Simulation summary

| Crystal | Symmetry | Case | Method | Remark | Result | measured |
|---|---|---|---|---|---|---|
| Ti-Nb-Al compound Ti2NbAl3 | #164 | (11-20) surface plane, d_slab = 6.8 Å | LDA | - | electronic DOS in a window of about ±0.2 eV centered on the Fermi energy 1.000 states/eV per atom | - |
| TiSiNbGe3 | #5 | (100) surface plane, d_slab = 8.6 Å | rVV10 | doubtful: it includes the strain energy of another functional's geometry | surface energy γ 1.47 J/m² | - |
| Al4Zr3O12 (aluminum zirconium oxide) | #148 | - | PBEsol | - | heat of formation -3.18 eV per atom | - |
| Ir-Cu compound IrCu | #12 | (100) surface plane, d_slab = 4.3 Å | MS-B86bl | - | work function Φ 5.12 eV | - |
| Cd4ZnSe2Te3 | #44 | - | PBEsol | - | V/N 30.4 Å³/atom | - |
| Ir-Pd-Cu-Ga compound IrPdCuGa | #216 | neutral vacant Pd site, supercell of 32 atoms | AM05 | - | electronic DOS in a window of about ±0.4 eV centered on the Fermi energy 0.473 states/eV per atom | - |
| cesium monouranate | #139 | (100) surface plane, d_slab = 4.4 Å | PBEsol+U | - | electron affinity 1.28 eV | - |
| W-Co compound WCo5 | #189 | (10-10) surface plane, d_slab = 3.8 Å | PBEsol | - | work function Φ 4.66 eV | - |
| MgSc4ZnO8 (magnesium scandium zinc oxide) | #160 | neutral vacant Sc site (6-fold site), supercell size: 28 atoms, reference: pure elements | MACE-MPA-0 (machine-learned potential) | - | defect formation enthalpy ΔH_f 12.32 eV | - |
| Hf2ZrVN4 (hafnium zirconium vanadium nitride) | #160 | - | HSE06 | doubtful: it includes the strain energy of another functional's geometry | heat of formation -1.56 eV per atom | - |
| barite-type potassium fluoborate | - | (100) surface plane, d_slab = 8.6 Å | r2SCAN | - | surface energy γ 0.26 J/m² | - |
| stannite Cu2CdSnSe4 | I-42m | As substituting for Se, 1 in 16 | r2SCAN | - | substitutional energy 1.05 eV | - |
| Zn2GeSi2O8 | C2/m | Sb substituting for Si, 25% Sb | MS0 | - | theoretical maximum bandgap in the neighbourhood of the Fermi energy 1.725 eV; theoretical HOMO-LUMO gap 0.000 eV | - |
| Ba-Mg-Cu compound BaMgCu2 | #166 | (11-20) surface plane, d_slab = 9.0 Å | HSE06 | - | electronic DOS in a window of about ±0.2 eV centered on the Fermi energy 0.458 states/eV per atom | - |
| Cu3VS2Te2 | #35 | Cu-site Zn (site 2 of 2), 1 in every 12 substituted | r²SCAN+rVV10 | - | substitutional energy 0.08 eV | - |
| Nb3TeI7 | P3m1 | sheet, 3 layers | r²SCAN+D3(BJ) | - | average nearest-neighbor distance 2.812 Å; thickness t measured between outermost atomic centres 17.91 Å; average interlayer distance d 6.985 Å | - |
| ZrSn4S10 (zirconium tin sulfide) | - | S-site Cl (site 2 of 5) in a sheet, 1 in every 20 substituted | PBEsol | doubtful: the cell isn't fully relaxed | substitutional energy -0.80 eV | - |
| barium metaniobate | #12 | (010) surface plane, d_slab = 7.8 Å | TASK | - | electron affinity 1.58 eV | - |
| La8SiSb5 | I-4 | neutral La vacancy (3-fold site), 28-atom cell, from the pure elements | r2SCAN | - | defect formation enthalpy ΔH_f 1.95 eV | - |
| ordered Sn0.25Ge0.6875Si0.0625 | #156 | neutral vacant Ge site (site 9 of 11), supercell of 48 atoms | LDA | doubtful: a label or description may not fit the structure that was computed | electronic DOS in a window of about ±0.4 eV centered on the Fermi energy 0.177 states/eV per atom | - |
| TiRu3P2 (titanium ruthenium phosphide) | #26 | - | PBEsol | without LO-TO splitting | highest optical phonon frequency at Γ 486 cm^-1 | - |
| Y2Ir4Ge3Si | #115 | - | HSE06 | - | electronic DOS in a window of about ±0.4 eV centered on the Fermi energy 0.383 states/eV per atom | - |
| Cr2GaC | R3m | - | PBEsol | - | Debye temperature from elastic constants 658.6 K | - |
| Pd2AuSn4 | C2/m | (110) surface, 11.2 Å film | PBEsol | - | electronic DOS in a window of about ±0.2 eV centered on the Fermi energy 0.399 states/eV per atom | - |
| ordered PbSe0.5Te0.5 | #160 | - | r2SCAN | - | lattice parameter a 4.387 Å; lattice constant c 24.08 Å | - |
| SnGe4Se2Te3 | #160 | Se-site Sb (site 1 of 2), 1 in every 8 substituted | PET-MAD-S 1.6 (machine-learned potential) | - | substitutional energy 0.79 eV | - |
| Ta2NbP | Cmcm | (010) surface, 14.4 Å film | PBEsol | - | work function Φ 4.49 eV | - |
| Tl3AgAl2F10 (thallium silver aluminum fluoride) | #25 | - | rev-vdW-DF2 | doubtful: the cell and its end members may not have kept one structure | mixing enthalpy with respect to I4mm Tl2AlF5 and I4mm Ag2AlF5 8.685 meV/atom | - |
| Li8PtO6 (lithium platinum oxide) | #148 | - | HSE06 | - | lattice parameter a 5.378 Å; lattice constant c 14.92 Å | a = 5.415, c = 15.014 Å (Li8SnO6 type) |
| Cu-Co-Pt-Ni compound Cu5Co2PtNi6 | #8 | - | r2SCAN | - | heat of formation 0.06 eV per atom | - |
| V2MoSi (vanadium molybdenum silicide) | #131 | - | r²SCAN+SOC | - | heat of formation -0.49 eV per atom | - |
| La-Y-Ni compound La2YNi | #99 | (110) surface plane, d_slab = 7.4 Å | HSE06 | - | work function Φ 2.69 eV | - |